* Ga dangling bond back-bonded to three N atoms near the interface of SiO2 on the polar faces of Al0.25Ga0.75N, 0.6 Å into the Al0.25Ga0.75N from interface 1, the metal face, (0001), of Al0.25Ga0.75N against SiO2, total charge 0, reaction: among the atoms of Ga• + NH3, a step that breaks N-H and forms Ga-H: RPBE (remark: one path at one site in one model; not checked against measurements) EIS relative to neutral DB + NH3(g) -0.20 eV, FS energy referenced to the separated reactants, neutral dangling bond and gas-phase NH3 1.17 eV